At the RPBE level, interstitial H at the coincidence interface of RuAl(110) with Ta-terminated WC-type TaN(0001) (one solute atom per 1.51 nm², matched at 6:10 surface cells, rotated by 24.7°, TaN strained by 1.6% and -0.5%) (remark: the same calculation in r2SCAN missed its lab check; an idealized interface, with no sites tried inside the TaN; the conductor would break within itself first) shows a Rice-Wang change in the work of separation per solute atom (negative if embrittling) (solute on the TaN fracture surface) of -1.30 eV.
At the optB88-vdW//rev-vdW-DF2 level, Sc(CH3)Cp2 adsorbed on Al/Sc-terminated Al3Sc(111) (remark: the same calculation in rev-vdW-DF2 missed its lab check; some starts fell apart, so it may be short-lived) shows a formation energy (against Sc(s), CH4(g) and H2(g)) of 8.33 eV.
At the r2SCAN+rVV10 level, the reaction toluidine → C7H8N* + H* (by C-H scission; toluidine = p-toluidine) on clean W(110) surface (1.13 nm² supercell) (remark: not checked against measurements) shows a reaction energy (from the separated reactants to the adsorbed products) of -4.54 eV.
At the LAK on r2SCAN geometries level, a Ga atom (neighbours O at 1.81, 1.84 and 1.85 Å; nearest metal Ga at 3.03 Å; 1.92 Å from the defect) at an O vacancy (charge +1; the missing O was bonded to 2 Ga and 1 Zn; nearest metals Ga at 1.9 Å, Ga at 1.9 Å, Ga at 3.5 Å, Ga at 3.6 Å and Zn at 3.6 Å) in amorphous Ga-Zn oxide (Ga:Zn = 1:1) (remark: not checked against measurements; a learned potential made the glass; the structure isn't a minimum in HSE06; the isotropic part lacks core polarization; this form is never the stable one in HSE06) shows an isotropic ⁶⁹Ga hyperfine coupling of 553 MHz, a principal ⁶⁹Ga hyperfine value (smallest in size) of 511 MHz, a principal ⁶⁹Ga hyperfine value (middle in size) of 515 MHz and a principal ⁶⁹Ga hyperfine value (largest in size) of 633 MHz.